First-principles data

elementary step Rh(C$_2$H$_4$)$_2$* → Rh(C$_2$H$_4$)* + C$_2$H$_4$* on RhAl(110) (Al/Rh termination) precovered with 4.0 Al(CH$_3$) per nm², in-plane cell area 1.01 nm² by r2SCAN+rVV10//rev-vdW-DF2 (remark: this method puts whole depositions too far uphill; an adsorbed state may be short-lived; the layer rearranges into a lower form than its reference) => reaction energy (each species adsorbed separately) -1.27 eV
wurtzite CdSe [P6$_3$mc, #186], rhenium incorporated on the cadmium sublattice, each chemical potential set to the energy per atom of the pure element by rev-vdW-DF2 with HSE06 band edges (remark: not checked against measurements) => formation energy with Fermi level in mid gap 3.82 eV, most stable charge with Fermi level in mid gap 1 e
bare GaN(10$\bar{1}$0) surface, ordered monolayer of the thiol C6H5F9S (R-SH → RS* + H*, R = 1H,1H,2H,2H-perfluorohexyl, H* on a surface anion), grafting density 3.04 molecules/nm², 1 per simulation cell by r2SCAN+rVV10 on rev-vdW-DF2 geometries (remark: not checked against measurements) => reaction energy per molecule (from the uncoated surface and the gas, negative if favourable) -3.41 eV
interstitial C near the SiO$_2$ interfaces with the +c and −c polar faces of 4H-SiC (interface model 3), a-SiO$_2$/4H-SiC(000$\bar{1}$) C-face, interface 2, 5.0 Å into the a-SiO$_2$, q = +2: 1 O + 1 Si neighbours, q = -2: 1 O + 2 Si neighbours by HISS (remark: one site in one model; shallow levels aren't counted; includes a wider rearrangement of the stack) => stable charge with the Fermi level at the VBM of 4H-SiC 2 e, stable charge with the Fermi level at the CBM of 4H-SiC 0.00 e
Ru(0001) with no preadsorbed species, band of the bend of CH bonded to two C and Ru (mixed with the skeletal bend at CH bonded to two C and Ru; the 5th highest in wavenumber of 7 such; one mode per cell) at the reacting site after the step aniline → NHPh* + H* (aniline dissociates at a bond to H), in-plane cell area of 1.0 nm² by rev-vdW-DF2 (remark: not checked against measurements; the product may have lower forms) => infrared intensity (per cell, field normal to the surface) 0.1 km/mol
4H-SiC [P63mc], F on C's site next to P on C's site, 4H polytype, charge +1, spin 1/2, on the quasi-cubic site of C and the quasi-cubic site of C, about C1 symmetry, nucleus: F with 1 Si at 1.63 Å, part of the defect, 2.23 Å from the atom with the most spin by r2SCAN on HSE06 geometries (remark: in a test radical the isotropic part was over 25% off the all-electron value) => isotropic ¹⁹F hyperfine coupling a 562 MHz, axial ¹⁹F hyperfine coupling b (A∥ = a + 2b) 51.6 MHz
cubic Y2O3 [Ia-3], Hf on Y's site, on the Y site with 6 O neighbours at a mean 2.28 Å, net spin 0 μB at charge +1 and 1 μB at charge 0, in a metastable form at charge +1 by r2SCAN (remark: such values missed their lab check) => relaxation energy (charge +1, from the geometry of charge 0) 1.26 eV, Huang Rhys factor (charge +1, from the geometry of charge 0) 34, effective phonon energy (charge +1, along the +1/0 configuration coordinate) 32 meV, effective phonon energy (charge 0, along the +1/0 configuration coordinate) 31 meV
bare (110) surface of In$_{0.5}$Ga$_{0.5}$As, etch step COF2(g) → COF (on 1 As) + F (on 1 In) (COF2 breaking its C-F bond), simulation cell of 1.46 nm² by r2SCAN+rVV10 (remark: the alloy is an ordered stand-in) => zero-point correction to the reaction energy (from the separated reactants to the product) -0.03 eV
gas-phase ligand exchange Rh(EtCp)(CO)2 + Al(CH3)3 → Rh(CH3)(CO)2 + Al(EtCp)(CH3)2 by transition-state theory with Eckart tunneling on PW6B95-D3(BJ)//ωB97X-D3(BJ) (remark: not checked against measurements; one step's saddle wasn't found in DFT) => log10 of the rate constant in cm³ molecule⁻¹ s⁻¹ (100 °C, high-pressure limit) -28.9, log10 of the rate constant in cm³ molecule⁻¹ s⁻¹ (200 °C, high-pressure limit) -24.9, log10 of the rate constant in cm³ molecule⁻¹ s⁻¹ (300 °C, high-pressure limit) -23.1, log10 of the rate constant in cm³ molecule⁻¹ s⁻¹ (400 °C, high-pressure limit) -22.0
a-InZnO (In:Zn = 2:1), O atom (neighbours Zn at 1.93 Å (which has 4 O), Zn at 1.96 Å (5 O), In at 2.01 Å (5 O), Zn at 2.07 Å (5 O)), quenched, defect-free, sample ID 2, 1 eV broadening applied, energy calibrant: measured ZnO peak by LAK with a full core hole on r2SCAN geometries (remark: such values missed their lab check; a learned potential made the glass) => onset of the O K-edge absorption (where the cross-section reaches 0.25 Mb) 531.58 eV, centroid of the O K-edge absorption (over 528 to 548 eV) 538.92 eV, peak energy of the O K-edge absorption (1st of 3 peaks) 535.1 eV, peak energy of the O K-edge absorption (2nd of 3 peaks) 537.6 eV, peak energy of the O K-edge absorption (3rd of 3 peaks) 545.9 eV
anatase TiO$_2$ with 4 Ti replaced by Sb and 1 Ti vacancy per 16 f.u., energetically preferred among sampled configurations, mechanically free, P1 structure by PBEsol (remark: not checked against measurements) => theoretical band gap 2.6 eV
zinc-blende SiGe [F$\bar{4}$3m, #216], manganese incorporated on the silicon sublattice, an ordered alloy, charge -2, spin 5/2, about Td symmetry, nucleus: Ge with 4 Si at 2.39 to 2.41 Å, 6.06 Å from the atom with the most spin, mean of 12 alike by r2SCAN on HSE06 geometries (remark: a mean over unlike nuclei or directions; the isotropic part lacks core polarization) => isotropic ⁷³Ge hyperfine coupling a -1.36 MHz, axial ⁷³Ge hyperfine coupling b (A∥ = a + 2b) -0.12 MHz
slab model of the orthorhombic Pca21 Hf$_{0.5}$Zr$_{0.5}$O$_2$ (100) surface (free-standing, 6 cation layers), polarization along c, layer-ordered Hf/Zr, 1×2 surface cell, clean faces, 2 Sc on Hf sites and 1 O vacancy per 51 Å², dopants in the surface cation layer on the side whose vacuum level was lower in the undoped film by r2SCAN+rVV10 (remark: not checked against measurements) => mean change on doping in the bond vectors of cation layer 1 (counted from the face with the higher vacuum level before doping) 0.00 Å, mean change on doping in the bond vectors of cation layer 2 (counted from the face with the higher vacuum level before doping) 0.01 Å, mean change on doping in the bond vectors of cation layer 3 (counted from the face with the higher vacuum level before doping) 0.01 Å, mean change on doping in the bond vectors of cation layer 4 (counted from the face with the higher vacuum level before doping) 0.03 Å, mean change on doping in the bond vectors of cation layer 5 (counted from the face with the higher vacuum level before doping) 0.11 Å, mean change on doping in the bond vectors of cation layer 6 (counted from the face with the higher vacuum level before doping) 0.51 Å
θ-Al$_2$O$_3$, magnesium incorporated on the aluminum sublattice complexed with hafnium incorporated on the aluminum sublattice, charge +1, spin 1/2, on the Al site with 6 O at a mean 1.93 Å and the Al site with 6 O at a mean 1.93 Å, about C1 symmetry, nucleus: Hf with 6 O at 1.96 to 2.16 Å, part of the defect, 4.69 Å from the atom with the most spin by r2SCAN on HSE06 geometries (remark: HSE06, which gave the structure, may spread the hole too far) => net spin on the atom (in its Voronoi cell) 0.000 electrons
6-cation-layer unsupported (101) slab of anatase TiO$_2$ (space group I41/amd), Sc-doped on Ti sites in a 2×1 cell, 2 Sc and 1 O vacancy per 39 Å² cell, bare, dopants in the middle layers by one-shot HSE06 on r2SCAN+rVV10 orbitals and geometries (remark: not checked against measurements) => solution energy (taking up bixbyite Sc2O3 and giving off rutile TiO2) 0.773 eV per Sc
pristine (11$\bar{2}$0) facet of AlN, neutral Mg atom on Al's site, in-plane supercell area of 1.07 nm² by RPBE//r2SCAN+rVV10 (remark: r2SCAN+rVV10 missed its lab check; a state is metallic, and so sensitive to the k-mesh) => segregation energy from the fifth atomic layer to the third atomic layer (negative if favourable) -0.15 eV
amorphous InGaZnO_x (In/Ga/Zn molar ratio 3/1/1), O atom (bonded to 2 In and 1 Ga; 3.18 Å from the defect) at interstitial H (charge +1; as a hydroxyl; nearest metals Zn at 2.2 Å, In at 2.4 Å, In at 2.6 Å, Ga at 2.6 Å and In at 2.9 Å) by r2SCAN (remark: not checked against measurements; a learned potential made the glass; without the cell's charged background, about 0.2 eV higher per unit of positive charge; with the core hole its sign may differ) => initial-state O 1s binding-energy shift (relative to its element's mean in the defect-free film) -0.11 eV, initial-state O 1s binding-energy shift (relative to the same atom without the defect) 0.15 eV
tetragonal (P42/nmc) HfO2 with Y on 6.25% of the cation sites and Mo on 3.12% of the cation sites, stress-free, one quasi-random Hf29Y2MoO64 cell by r2SCAN+rVV10 (remark: not checked against measurements) => theoretical band gap (counting any defect levels) 2.6 eV
single Co adatom on clean InP(110), any adsorbate–surface reaction included by PBEsol (remark: the same calculation in r2SCAN+rVV10 missed its lab check; an atom lies within the surface; it reacts with the surface, and a lower structure may well be missing) => binding energy against the free atom (positive if bound) 4.48 eV
Si–O bond cleavage in Si(OSiH$_3$)F$_2$-OSiH$_3$ (a cluster model of SiO$_2$) by HF$_2$⁻ in aqueous solution, no added explicit waters, c(etchant) = 1 mol dm⁻³, via an associative pathway by LC-ωPBE-D3(BJ)/SMD//B3LYP-D4 (remark: this method missed its lab check; with so few waters the separated reactants lie too high, so the etchant seems too reactive) => Gibbs energy of the reactant complex relative to the separated reactants (25 °C) 19.1 kJ/mol, Gibbs energy of the first transition state relative to the separated reactants (Si-F forms, 25 °C) 20.4 kJ/mol, Gibbs energy of the first intermediate relative to the separated reactants (adduct, 25 °C) -1.5 kJ/mol, Gibbs energy of the second transition state relative to the separated reactants (Si-F forms and H transfer, 25 °C) 65.2 kJ/mol, Gibbs energy of the second intermediate relative to the separated reactants (adduct, 25 °C) 3.9 kJ/mol, Gibbs energy of the third intermediate relative to the separated reactants (adduct, 25 °C) 1.9 kJ/mol
PtF6 adsorbed on Si-terminated PtSi(011) (axes b < a < c) precovered with 5.7 Cl per nm², 1.58 nm² cell by RPBE//rev-vdW-DF2 (remark: the same calculation in rev-vdW-DF2 missed its lab check on clean surfaces; the surface itself rearranges; the layer rearranges into a higher form than its reference, and a lower one may exist; an adsorbed state may be short-lived) => adsorption energy (negative if bound) -2.75 eV
InGaZnO$_4$ (amorphous, low density, 5.53 g/cm³), interstitial H (charge 0; as H on metal; nearest metals Zn at 1.7 Å, In at 2.4 Å, Zn at 2.7 Å, Zn at 3.0 Å and Zn at 3.8 Å) by HSE06 (remark: not checked against measurements; a learned potential made the glass; the structure isn't a minimum in HSE06) => energy relative to the mean of the two neighbouring charge states (positive if this form is never stable, counting only the hydride at -1) 2.20 eV
diamond cubic Si [Fd-3m], As on Si's site next to interstitial Si, net spin 1 μB at charge 0 and 0 μB at charge -1 by HSE06 (remark: it has rearranged away from the named sites; one vibration describes it poorly; such values missed their lab check) => Huang Rhys factor (charge 0, from the geometry of charge -1) 15, effective phonon energy (charge 0, along the 0/-1 configuration coordinate) 10 meV, Huang Rhys factor (charge -1, from the geometry of charge 0) 11, effective phonon energy (charge -1, along the 0/-1 configuration coordinate) 9 meV
low-density amorphous SiO$_2$, reaction Si-O + HCl → Si-Cl + H-O of one molecule with one Si-O bond, activated complex for one scissile bond (1.62 Å, chosen for a low TS), attacked Si center bound to 4 O, leaving-group O to 2 Si at 123° to the scissile bond by r2SCAN+rVV10 (remark: the glass is a bond-switching model; the attacked bond doesn't fully break) => imaginary wavenumber with the rest of the glass held still 321 cm-1, distance from the attacked Si to the leaving O 1.74 Å, distance from the attacked Si to the molecule's Cl 2.47 Å, distance from the molecule's Cl to the transferred H 1.65 Å, distance from the leaving O to the transferred H 1.13 Å